r2SCAN predicts that Nd4N2S3 in No. 12 has an atomic volume of 23.9 Å³ per atom. r2SCAN+rVV10 gives UOSeBr in No. 160 an atomic volume of 22.3 Å³ per atom. r2SCAN predicts that HfZrInC in R3m has an atomic volume of 18.0 Å³ per atom. r2SCAN predicts that β-YAl3 has an atomic volume of 19.4 Å³ per atom. r2SCAN gives Y2RuPt in No. 123 an atomic volume of 20.3 Å³ per atom. r2SCAN gives Rb2LiRhF6 in Fm-3m an atomic volume of 13.9 Å³ per atom. r2SCAN predicts that Y3Au4Si2 in No. 12 has an atomic volume of 20.9 Å³ per atom. r2SCAN gives YCoS3 in No. 62 an atomic volume of 17.0 Å³ per atom.